Calculated properties

As0.42Se0.36Ge0.22 glass was studied in DFT (r2SCAN) (remark: a learned potential made the glass), where its static relative permittivity ε_r equals 13.466.
amorphous Si40H30N30 at 1.985 g/cm³ was studied in DFT (r2SCAN) (remark: a learned potential made the glass), where its static relative permittivity ε_r equals 6.543.
In0.83Hf0.17O1.58 glass was studied in DFT (r2SCAN) (remark: a learned potential made the glass), where its static relative permittivity ε_r equals 16.332.
Within DFT (r2SCAN), boron-hydrogen glass (78 at.% B and 22 at.% H, ρ = 2.230 g/cm³) (remark: a learned potential made the glass) is found to have a static relative permittivity ε_r of 16.631.
amorphous Ge30Se36Te34 was studied in DFT (r2SCAN) (remark: a learned potential made the glass), where its static relative permittivity ε_r equals 15.135.
Within DFT (r2SCAN), Si0.56B0.34Mg0.1O1.73 glass (remark: a learned potential made the glass) is found to have a static relative permittivity ε_r of 4.127.
Within DFT (r2SCAN), Al0.69B0.23Si0.08O1.54 glass (remark: a learned potential made the glass) is found to have a static relative permittivity ε_r of 6.989.
Within DFT (r2SCAN), Al0.64Ti0.16Hf0.13La0.07O1.65 glass (remark: a learned potential made the glass) is found to have a static relative permittivity ε_r of 14.590.
Within DFT (r2SCAN), amorphous B41N37H22 at 2.014 g/cm³ (remark: a learned potential made the glass) is found to have a static relative permittivity ε_r of 5.783.
Within DFT (r2SCAN), Si0.55B0.38K0.07O1.7 glass (remark: a learned potential made the glass) is found to have a static relative permittivity ε_r of 4.202.
Within DFT (r2SCAN), silicon barium boron oxynitride glass (Si0.57Ba0.27B0.16O0.582N0.712) (remark: a learned potential made the glass) is found to have a static relative permittivity ε_r of 9.334.
Within DFT (r2SCAN), B0.52Si0.22Al0.16Zn0.1O1.56 glass (remark: a learned potential made the glass) is found to have a static relative permittivity ε_r of 5.007.
Zn0.39In0.37Hf0.24O1.43 glass was studied in DFT (r2SCAN) (remark: a learned potential made the glass), where its static relative permittivity ε_r equals 16.297.
Within DFT (r2SCAN), Hf0.51Ba0.17Al0.16Ta0.16O1.83 glass (remark: a learned potential made the glass) is found to have a static relative permittivity ε_r of 15.267.
Zr0.57Ta0.27Al0.16O2.05 glass was studied in DFT (r2SCAN) (remark: a learned potential made the glass), where its static relative permittivity ε_r equals 19.512.
Se0.63As0.32In0.05 glass was studied in DFT (r2SCAN) (remark: a learned potential made the glass), where its static relative permittivity ε_r equals 13.163.
SnInZnOx glass (Sn:In:Zn = 42:33:25) was studied in DFT (r2SCAN) (remark: a learned potential made the glass), where its static relative permittivity ε_r equals 14.497.
Within DFT (r2SCAN), amorphous Si85B15 oxynitride with 6% N (remark: a learned potential made the glass) is found to have a static relative permittivity ε_r of 3.986.
Zn0.78W0.15In0.07O1.33 glass was studied in DFT (r2SCAN) (remark: a learned potential made the glass), where its static relative permittivity ε_r equals 15.415.
Ge0.28Te0.28Se0.25Sb0.19 glass was studied in DFT (r2SCAN) (remark: a learned potential made the glass), where its static relative permittivity ε_r equals 31.550.
amorphous Hf53Sc47 oxide was studied in DFT (r2SCAN) (remark: a learned potential made the glass), where its static relative permittivity ε_r equals 19.856.
amorphous As29In17Se54 was studied in DFT (r2SCAN) (remark: a learned potential made the glass), where its static relative permittivity ε_r equals 15.878.
Within DFT (r2SCAN), Al0.26Ti0.08Te0.66O1.87 glass (remark: a learned potential made the glass) is found to have a static relative permittivity ε_r of 14.477.
Within DFT (r2SCAN), amorphous Sb44S56 (remark: a learned potential made the glass) is found to have a static relative permittivity ε_r of 20.392.